[PBE0-D3(BJ)//ωB97X-D3(BJ)] gas-phase abstraction Pt(MeCp)(CH3)3 + OH → Pt(cyclo[C(CH2)CHCHCHCH])(CH3)3 + H2O (remark: the same calculation in ωB97M-V missed its lab check on transition metals' reaction enthalpies): ΔHr(T = 298 K) = -108.1 kJ/mol
[RPBE//r²SCAN+rVV10] initially bare Si(100), with buckled dimers (p(2×2)), after adsorbing 5.1 HCl per nm², reaction HCl(g) → HCl(surface, split or whole), 1.18 nm² cell (remark: r2SCAN+rVV10 missed its lab check on metals; a rebuilt layer, which a real surface needn't reach): average reaction energy from zero to this coverage = -1.68 eV, mean differential reaction energy over the coverage step from 3.4 per nm² to this coverage = -0.26 eV